First-principles data

stannite Cu2MnSnSe4 (I-42m) / PBEsol+DMFT / largest persistent d-electron local moment in the paramagnet 4.480 μB / largest instantaneous d-shell magnetic moment 4.525 μB
InAl2NP2 (I-4m2), Se substituting for N, 1 in 5 / optB86b-vdW / computed width of the largest electronic gap close to EF 0.447 eV / computed energy gap between occupied and unoccupied states 0.000 eV
GeIrSr2 (Amm2) / MACE-MPA-0 (machine-learned potential) (remark: without LO-TO splitting) / highest phonon wavenumber at q = 0 (without LO–TO splitting) 206 cm-1
PTeU (I4/mmm), Se-on-P substitution (Se_{P}), 1 in 10 / PBEsol / mean density of states in a window of roughly ±0.4 eV centred on EF 2.030 states/eV per atom / spin polarization P close to the Fermi level 66.81 % / net spin magnetization integrated over the cell 16.11 μB / highest spin magnetic moment among all atomic sites 1.473 μB
SSb2Sc3 (P-3m1), (11-20) slab, 3.9 Å film / r²SCAN+SOC / mean density of states in a window of roughly ±0.2 eV centred on EF 0.535 states/eV per atom
CeCsS2 (R-3m), (11-20) slab, 4.2 Å film / vdW-DF-cx+SOC / E_vac − E_CBM 2.4 eV
Na2TiO3 (C2/c), (001) surface, 10.0 Å film / LAK / E_vac − E_CBM 1.6 eV
IrMgP (Pnma), Zn-on-Mg substitution (Zn_{Mg}), 1 in 8 / r²SCAN+SOC (remark: doubtful: it includes the strain energy of another functional's geometry) / substitutional energy 1.4 eV
Cs3CuRb2Sb2 (R-3m) / r²SCAN / compression modulus 15 GPa
BaCoO8Te2 (C2/m) / HISS / magnetic moment per atom 0.2 μ_B/atom
B2 NiAl (Pm-3m), Zn substituting for Al, 12.5% Zn / PBEsol / mean density of states in a window of roughly ±0.4 eV centred on EF 0.475 states/eV per atom
InScTe2 (R3m), Sb-on-Te substitution (Sb_{Te}) (site 1 of 2), 1 in 14 / SG4 / mean density of states in a window of roughly ±0.4 eV centred on EF 0.158 states/eV per atom